First-principles data

formula & case & theory & remark & result \\
\hline
a-Ga-Zn-O (cation ratio Ga:Zn = 1:1) & O atom (bonded to 1 Ga and 2 Zn at 1.82 to 1.94 Å), defect-free, quenched sample 3 & r²SCAN & such values missed their lab check; a learned potential made the glass & C_Q(¹⁷O) 4.47 MHz; asymmetry parameter of the nuclear quadrupole interaction 0.82 \\
a-In-Ga-O (cation ratio In:Ga = 1:2) & O atom (bonded to 3 Ga at 1.87 to 1.93 Å), defect-free, quenched sample 4 & HSE06 on r2SCAN geometries & such values missed their lab check; a learned potential made the glass & C_Q(¹⁷O) 5.19 MHz \\
a-InGaZnO (In:Ga:Zn = 1:1:4) & O atom (bonded to 4 Zn; 2.72 Å from the defect) at interstitial H (charge -1; as a hydroxyl; nearest metals Zn at 2.5 Å, Zn at 2.5 Å, In at 2.7 Å, Zn at 2.7 Å and Zn at 2.8 Å) & r²SCAN & such values missed their lab check; a learned potential made the glass; metals trap two of the electrons, and in HSE06 such forms are almost never as stable as charge +1; includes a lasting rearrangement of the glass & C_Q(¹⁷O) -2.11 MHz; asymmetry parameter of the nuclear quadrupole interaction 0.67 \\
a-In-Zn-O (cation ratio In:Zn = 5:1) & O atom (bonded to 4 In; 3.87 Å from the defect) at interstitial H (charge +1; as a hydroxyl; nearest metals In at 2.7 Å, Zn at 2.7 Å, In at 2.8 Å, In at 2.9 Å and In at 3.2 Å) & LAK on r2SCAN geometries & such values missed their lab check; a learned potential made the glass; includes a lasting rearrangement of the glass & C_Q(¹⁷O) 1.84 MHz \\
a-In-Ga-O (cation ratio In:Ga = 3:1) & O atom (bonded to 3 In and 1 Ga; 2.91 Å from the defect) at an O vacancy holding one H (charge +1; as H on metal; the missing O was bonded to 3 In and 1 Ga; nearest metals Ga at 1.8 Å, In at 2.2 Å, In at 2.3 Å, In at 2.8 Å and Ga at 3.4 Å) & HSE06 on r2SCAN geometries & such values missed their lab check; a learned potential made the glass & C_Q(¹⁷O) 1.60 MHz \\
a-InGaZnO (In:Ga:Zn = 3:1:1) & O atom (bonded to 3 In and 1 Ga at 1.91 to 2.38 Å), defect-free, quenched sample 8 & r²SCAN & such values missed their lab check; a learned potential made the glass & C_Q(¹⁷O) 2.91 MHz; asymmetry parameter of the nuclear quadrupole interaction 0.87 \\
a-In-Ga-O (cation ratio In:Ga = 1:5) & O atom (bonded to 1 In and 2 Ga; 3.33 Å from the defect) at an O vacancy holding one H (charge +1; as H on metal; the missing O was bonded to 1 In and 2 Ga; nearest metals Ga at 1.7 Å, In at 2.2 Å, Ga at 2.8 Å, Ga at 3.0 Å and Ga at 3.3 Å) & HSE06 on r2SCAN geometries & such values missed their lab check; a learned potential made the glass; includes a lasting rearrangement of the glass & C_Q(¹⁷O) 6.33 MHz \\
amorphous In-Ga-Zn oxide (In:Ga:Zn = 1:3:2) & O atom (bonded to 2 Ga and 1 Zn; 3.56 Å from the defect) at interstitial H (charge +1; as a hydroxyl; nearest metals Ga at 2.4 Å, Zn at 2.6 Å, In at 3.0 Å, Ga at 3.1 Å and Zn at 3.3 Å) & LAK on r2SCAN geometries & such values missed their lab check; a learned potential made the glass & C_Q(¹⁷O) 5.21 MHz \\
a-InGaZnO (In:Ga:Zn = 2:1:1) & O atom (bonded to 1 In, 1 Ga and 2 Zn; 3.67 Å from the defect) at an O vacancy with one H 3.1 Å away (charge -1; as H on metal; the missing O was bonded to 1 Ga and 2 Zn; the metals nearest to the vacant site are Zn at 1.6 Å, Ga at 1.6 Å, Zn at 2.2 Å, Zn at 2.6 Å and In at 3.3 Å) & r²SCAN & such values missed their lab check; a learned potential made the glass; the structure isn't a minimum in HSE06; it may ionize in a larger cell; metals trap two of the electrons, and in HSE06 such forms are almost never as stable as charge +1 & C_Q(¹⁷O) -3.51 MHz; asymmetry parameter of the nuclear quadrupole interaction 0.48 \\
a-InGaZnO (In:Ga:Zn = 5:1:6) & O atom (neighbours Ga at 1.86 Å (which has 3 O), Zn at 1.96 Å (4 O), Zn at 2.02 Å (5 O), Zn at 2.03 Å (5 O); 2.9 Å from the defect) at an O vacancy (charge 0; the missing O was bonded to 1 In, 1 Ga and 2 Zn; nearest metals Ga at 1.4 Å, Zn at 1.6 Å, Zn at 1.7 Å, In at 2.7 Å and Zn at 3.3 Å) & HSE06 on r2SCAN geometries & such values missed their lab check; a learned potential made the glass & C_Q(¹⁷O) -3.08 MHz; asymmetry parameter of the nuclear quadrupole interaction 0.75 \\
a-InGaZnO (In:Ga:Zn = 1:2:1) & O atom (bonded to 1 In and 2 Ga; 2.81 Å from the defect) at an O vacancy (charge 0; the missing O was bonded to 1 In, 1 Ga and 1 Zn; nearest metals In at 1.3 Å, Ga at 1.7 Å, Zn at 3.2 Å, In at 3.4 Å and Zn at 3.5 Å) & HSE06 on r2SCAN geometries & such values missed their lab check; a learned potential made the glass; includes a lasting rearrangement of the glass & C_Q(¹⁷O) 6.40 MHz \\
amorphous form of Ga$_{2}$O$_{3}$ & O atom (bonded to 3 Ga; 3.09 Å from the defect) at interstitial H (charge -1; as a hydroxyl; nearest metals Ga at 2.4 Å, Ga at 2.5 Å, Ga at 2.6 Å, Ga at 2.6 Å and Ga at 2.9 Å) & r²SCAN & such values missed their lab check; a learned potential made the glass; metals trap two of the electrons; includes a lasting rearrangement of the glass & C_Q(¹⁷O) 4.34 MHz; asymmetry parameter of the nuclear quadrupole interaction 0.51 \\
a-In-Zn-O (cation ratio In:Zn = 1:5) & O atom (bonded to 4 Zn; 3.03 Å from the defect) at an O vacancy (charge +2; the missing O was bonded to 1 In and 3 Zn; nearest metals Zn at 2.2 Å, In at 2.3 Å, Zn at 2.3 Å, Zn at 2.5 Å and Zn at 3.3 Å) & HSE06 on r2SCAN geometries & such values missed their lab check; a learned potential made the glass; the sign means little, as η is near 1 & C_Q(¹⁷O) 1.89 MHz \\
amorphous InGaZnO4 (cooled at 3 K/ps) & O atom (bonded to 1 In and 3 Zn; 2.92 Å from the defect) at an O vacancy with one H 2.9 Å away (charge -1; as H on metal; the missing O was bonded to 3 In; the metals nearest to the vacant site are In at 1.9 Å, In at 1.9 Å, In at 2.0 Å, Zn at 2.9 Å and Ga at 3.5 Å) & LAK on r2SCAN geometries & such values missed their lab check; a learned potential made the glass; metals trap two of the electrons, and in HSE06 such forms are almost never as stable as charge +1; includes a lasting rearrangement of the glass & C_Q(¹⁷O) -2.12 MHz \\
a-Ga-Zn-O (cation ratio Ga:Zn = 1:2) & O atom (bonded to 1 Ga and 2 Zn; 3.93 Å from the defect) at interstitial H (charge -1; as H on metal; nearest metals Ga at 1.5 Å, Ga at 2.6 Å, Zn at 2.9 Å, Zn at 3.0 Å and Ga at 3.1 Å) & r²SCAN & such values missed their lab check; a learned potential made the glass; usually not the lowest form at this charge; includes a lasting rearrangement of the glass & C_Q(¹⁷O) 5.25 MHz; asymmetry parameter of the nuclear quadrupole interaction 0.37 \\
a-In-Ga-O (cation ratio In:Ga = 2:1) & O atom (bonded to 1 In and 2 Ga; 3.05 Å from the defect) at interstitial H (charge -1; as a hydroxyl; nearest metals Ga at 2.5 Å, In at 2.7 Å, In at 2.8 Å, In at 3.0 Å and In at 3.1 Å) & HSE06 on r2SCAN geometries & such values missed their lab check; a learned potential made the glass; it may ionize in a larger cell; metals trap two of the electrons, and in HSE06 such forms are almost never as stable as charge +1; includes a lasting rearrangement of the glass & C_Q(¹⁷O) 6.06 MHz \\
amorphous In-Ga oxide (In:Ga = 1:1) & O atom (bonded to 3 In; 2.88 Å from the defect) at an O vacancy holding two H (charge 0; as two H on metals; the missing O was bonded to 3 In and 1 Ga; nearest metals In at 1.9 Å, In at 2.1 Å, Ga at 2.4 Å, In at 2.5 Å and In at 3.9 Å) & LAK on r2SCAN geometries & such values missed their lab check; a learned potential made the glass & C_Q(¹⁷O) 4.41 MHz \\
a-InGaZnO (In:Ga:Zn = 2:3:1) & O atom (bonded to 1 In and 3 Ga at 1.88 to 2.30 Å), defect-free, quenched sample 3 & r²SCAN & such values missed their lab check; a learned potential made the glass & C_Q(¹⁷O) 3.01 MHz; asymmetry parameter of the nuclear quadrupole interaction 0.41 \\
a-In-Zn-O (cation ratio In:Zn = 1:3) & O atom (bonded to 1 In and 3 Zn; 3.53 Å from the defect) at interstitial H (charge -1; as a hydroxyl; nearest metals In at 2.4 Å, In at 2.5 Å, Zn at 2.6 Å, Zn at 2.8 Å and In at 3.0 Å) & LAK on r2SCAN geometries & such values missed their lab check; a learned potential made the glass; it may ionize in a larger cell; metals trap two of the electrons, and in HSE06 such forms are almost never as stable as charge +1 & C_Q(¹⁷O) -1.91 MHz \\
a-Ga-Zn-O (cation ratio Ga:Zn = 2:1) & O atom (bonded to 1 Ga and 2 Zn; 3.91 Å from the defect) at an O vacancy holding one H (charge +1; as H on metal; the missing O was bonded to 2 Ga and 1 Zn; nearest metals Ga at 1.7 Å, Zn at 3.0 Å, Ga at 3.0 Å, Ga at 3.2 Å and Ga at 3.5 Å) & LAK on r2SCAN geometries & such values missed their lab check; a learned potential made the glass; includes a lasting rearrangement of the glass; the sign means little, as η is near 1 & C_Q(¹⁷O) 3.57 MHz \\
amorphous In-Ga-Zn oxide (In:Ga:Zn = 3:2:1) & O atom (bonded to 1 In, 1 Ga and 1 Zn; 3.98 Å from the defect) at an O vacancy holding two H (charge 0; as two H on metals; the missing O was bonded to 2 In, 1 Ga and 1 Zn; nearest metals Zn at 1.7 Å, Ga at 2.0 Å, In at 2.8 Å, In at 2.8 Å and In at 3.2 Å) & LAK on r2SCAN geometries & such values missed their lab check; a learned potential made the glass; includes a lasting rearrangement of the glass & C_Q(¹⁷O) 5.19 MHz \\
a-InGaZnO (In:Ga:Zn = 1:1:2) & O atom (bonded to 2 Ga and 1 Zn; 3.14 Å from the defect) at an O vacancy holding one H (charge -1; as H on metal; the missing O was bonded to 2 Ga and 1 Zn; nearest metals Ga at 1.5 Å, Ga at 1.7 Å, Zn at 2.1 Å, Zn at 3.2 Å and Zn at 3.4 Å) & LAK on r2SCAN geometries & such values missed their lab check; a learned potential made the glass; metals trap two of the electrons, and in HSE06 such forms are almost never as stable as charge +1 & C_Q(¹⁷O) 4.70 MHz \\
amorphous In-Zn oxide (In:Zn = 1:2) & O atom (bonded to 1 In and 3 Zn; 2.73 Å from the defect) at interstitial H (charge -1; as a hydroxyl; nearest metals Zn at 2.7 Å, In at 2.7 Å, Zn at 2.8 Å, Zn at 3.1 Å and Zn at 3.1 Å) & LAK on r2SCAN geometries & such values missed their lab check; a learned potential made the glass; it may ionize in a larger cell; metals trap two of the electrons, and in HSE06 such forms are almost never as stable as charge +1; includes a lasting rearrangement of the glass & C_Q(¹⁷O) 3.01 MHz \\
a-InGaZnO (In:Ga:Zn = 10:1:1) & O atom (bonded to 4 In; 3.81 Å from the defect) at interstitial H (charge -1; as H on metal; nearest metals In at 1.8 Å, In at 2.8 Å, Zn at 2.9 Å, Ga at 3.2 Å and In at 3.2 Å) & r²SCAN & such values missed their lab check; a learned potential made the glass; usually not the lowest form at this charge; includes a lasting rearrangement of the glass & C_Q(¹⁷O) 1.82 MHz; asymmetry parameter of the nuclear quadrupole interaction 0.58 \\
a-InGaZnO (In:Ga:Zn = 4:1:1) & O atom (bonded to 2 In and 2 Zn at 2.02 to 2.26 Å), defect-free, quenched sample 7 & HSE06 on r2SCAN geometries & such values missed their lab check; a learned potential made the glass & C_Q(¹⁷O) 3.18 MHz \\
a-InGaZnO (In:Ga:Zn = 5:1:3) & O atom (bonded to 3 In and 1 Zn; to 4 In and 1 Zn without the defect; 2.68 Å from the defect) at interstitial H (charge -1; as H on metal; nearest metals In at 1.8 Å, In at 2.0 Å, Zn at 2.5 Å, Zn at 2.7 Å and In at 2.9 Å) & HSE06 on r2SCAN geometries & such values missed their lab check; a learned potential made the glass; usually not the lowest form at this charge & C_Q(¹⁷O) 3.61 MHz \\
a-In-Zn-O (cation ratio In:Zn = 2:1) & O atom (bonded to 3 In; 2.41 Å from the defect) at interstitial H (charge +1; as a hydroxyl; nearest metals In at 2.6 Å, In at 2.6 Å, In at 2.9 Å, In at 3.4 Å and In at 3.5 Å) & HSE06 on r2SCAN geometries & such values missed their lab check; a learned potential made the glass; the sign means little, as η is near 1 & C_Q(¹⁷O) 4.89 MHz \\
a-Ga-Zn-O (cation ratio Ga:Zn = 5:1) & O atom (bonded to 3 Ga at 1.87 to 1.95 Å) (the higher in coupling of 2 such), defect-free, quenched sample 3 & r²SCAN & such values missed their lab check; a learned potential made the glass & C_Q(¹⁷O) 4.81 MHz; asymmetry parameter of the nuclear quadrupole interaction 0.38 \\
amorphous In-Ga-Zn oxide (In:Ga:Zn = 2:1:2) & O atom (bonded to 1 In, 1 Ga and 1 Zn; 2.54 Å from the defect) at interstitial H (charge +1; as a hydroxyl; nearest metals Zn at 2.5 Å, Zn at 2.5 Å, Ga at 2.5 Å, In at 2.7 Å and In at 3.2 Å) & HSE06 on r2SCAN geometries & such values missed their lab check; a learned potential made the glass & C_Q(¹⁷O) 6.54 MHz \\
a-InGaZnO (In:Ga:Zn = 1:4:1) & O atom (bonded to 3 Ga; 3.65 Å from the defect) at an O vacancy (charge +2; the missing O was bonded to 2 Ga and 1 Zn; nearest metals Ga at 1.6 Å, Ga at 2.4 Å, Zn at 2.7 Å, Ga at 3.0 Å and Ga at 3.5 Å) & r²SCAN & such values missed their lab check; a learned potential made the glass; includes a lasting rearrangement of the glass & C_Q(¹⁷O) 5.51 MHz; asymmetry parameter of the nuclear quadrupole interaction 0.11 \\
a-InGaZnO (In:Ga:Zn = 2:1:3) & O atom (neighbours Zn at 1.99 Å (which has 4 O), Zn at 2.00 Å (4 O), In at 2.33 Å (6 O), In at 2.42 Å (6 O), In at 2.58 Å (6 O); 2.69 Å from the defect) at an O vacancy holding one H (charge -1; as H on metal; the missing O was bonded to 1 In and 3 Zn; nearest metals Zn at 2.0 Å, Zn at 2.2 Å, In at 2.2 Å, Zn at 2.4 Å and Zn at 3.2 Å) & LAK on r2SCAN geometries & such values missed their lab check; a learned potential made the glass; it may ionize in a larger cell; metals trap two of the electrons, and in HSE06 such forms are almost never as stable as charge +1; the sign means little, as η is near 1 & C_Q(¹⁷O) 1.84 MHz; asymmetry parameter of the nuclear quadrupole interaction 0.90 \\
a-Ga-Zn-O (cation ratio Ga:Zn = 1:5) & O atom (bonded to 4 Zn; 3.71 Å from the defect) at interstitial H (charge +1; as a hydroxyl; nearest metals Zn at 2.4 Å, Zn at 2.6 Å, Zn at 3.1 Å, Ga at 3.1 Å and Zn at 3.1 Å) & LAK on r2SCAN geometries & such values missed their lab check; a learned potential made the glass & C_Q(¹⁷O) -1.56 MHz \\